First-principles data

HSE06 ΔSCF on r²SCAN geometries predicts that a metal with a share of the trapped electrons at interstitial H (charge -1; with two electrons trapped on metals) in non-crystalline In–Ga–Zn oxide with [In]:[Ga]:[Zn] = 1:1:4 (remark: not checked against measurements; a learned potential made the glass; some sites may ionize in a larger cell; some sites aren't minima in HSE06; some sites include a lasting rearrangement of the glass; most sites are probably less stable than at charge +1) has a 1σ of the In 3d CLS (N = 26 sites with In as that atom) of 0.28 eV.